Task: estimate the r2SCAN meta-GGA result for LiDy2Pd5 [I4/mmm, no. 139] (remark: 4f levels left out).
Answer: calculated band gap 0.00 eV

Task: estimate the r2SCAN meta-GGA result for MnGa7Si8O28 [P1, no. 1].
Answer: calculated band gap 1.58 eV

Task: estimate the HSE06 hybrid DFT result for TeSe6Cl2 [C2/c, no. 15].
Answer: calculated band gap 2.39 eV

Task: estimate the r²SCAN+rVV10 result for AuSn5Se4 [I4/m, no. 87].
Answer: calculated band gap 0.00 eV